Simulation summary

| compound | symmetry | theory | remark | conduction-band effective mass [m₀] |
|---|---|---|---|---|
| Sr6ZrO8 | Fm-3m | vdW-DF | - | 0.43 |
| CdZn4SSe4 | R3m, No. 160 | HSE12s | - | 0.15 |
| Rb2KIrBr6 | Fm-3m, No. 225 | MS-PBEl | - | 0.69 |
| BeAlSiP3 | Cc, No. 9 | HSE06 hybrid DFT | doubtful | 0.34 |